Compound & Symmetry & Functional & Average DOS within approximately ±0.4 eV of the Fermi level [states/eV per atom] \\
\hline
MoSi2-type Hf2Cu & I4/mmm & PBEsol & 0.569 \\